Computed values

aluminium nitride, complex formed by Si replacing Al and Li replacing Al, lowest-energy configuration for each charge state / r²SCAN (remark: the spin is unsure; not checked against measurements) / (+1/0) charge transition level above the VBM: 0.18 eV / pressure coefficient of the energy separation from the VBM up to the (+1/0) level: -8 meV/GPa / shift per unit pressure of the (+1/0) trap depth measured from the conduction band edge, EC − ET: 50 meV/GPa
C on O's site with added H near the interface of amorphous Al2O3 on amorphous InGa3Zn2O8, 1.0 Å into the amorphous InGa3Zn2O8 from interface 1 / r²SCAN (remark: one site in one model; one charge is only metastable; the glass itself may hold the carrier; the passivant doesn't stay bonded at the defect; a nearby site is lower; a lower state of another sort isn't counted; includes a wider rearrangement of the stack; an unsure charge correction; its depth differs with its charge; the same calculation in HSE06 missed its lab check) / (+5/+4) charge transition level above the VBM of amorphous InGa3Zn2O8: 2.59 eV
ScAl in Pm-3m, free-standing 1.43 nm thick (110) film, 6 atomic layers, 300 K, current along [1-10] / r²SCAN (remark: not checked against measurements) / width-normalized ballistic conductance: 6.57 G₀/nm / ballistic electrical conductance divided by cross-section area: 0.356 ×10¹⁵ S/m² / bulk-normalized ballistic conductance per area: 0.920 / ratio of electrical conductivity to that of the bulk for a common constant relaxation time: 0.730
clean Ge(001)-2×1, band of the Ge-H stretch of GeH bonded to three Ge (one mode per cell) at the reacting site after the step AsH3(g) → AsH2* + H* (at the two atoms of one dimer (bare Ge and bare Ge)), 2.6 nm² cell / rev-vdW-DF2 (remark: the product may have lower forms) / harmonic normal-mode frequency: 1954 cm⁻¹